Simulation summary

* amorphous mixed oxide of indium, gallium and zinc in the atomic proportions 1:1:2, Ga atom (neighbours O at 1.81, 1.83 and 1.84 Å; H at 1.65 Å; nearest metal Zn at 2.91 Å; 1.65 Å from the defect) at an O vacancy holding one H (charge -1; as H on metal; the missing O was bonded to 1 In, 1 Ga and 2 Zn; nearest metals Zn at 2.0 Å, Ga at 2.0 Å, In at 2.1 Å, Zn at 2.3 Å and Zn at 3.4 Å): r2SCAN (remark: such values missed their lab check; a learned potential made the glass; it may ionize in a larger cell; metals trap two of the electrons, and in HSE06 such forms are almost never as stable as charge +1; the sign means little, as η is near 1) quadrupole coupling C_Q of ⁷¹Ga -12.9 MHz, field-gradient asymmetry η 0.97
* Si diffusion along the Σ5 (310)[001] symmetric tilt grain boundary in bcc Mo: r2SCAN (remark: this method missed its lab check) activation energy including any defect formation (along [001]) 2.30 eV, activation energy including any defect formation (along [1-30]) 2.30 eV, activation energy in the easiest direction minus the bulk's -1.94 eV, activation energy in the easiest direction minus the bulk's, plus the segregation energy -2.51 eV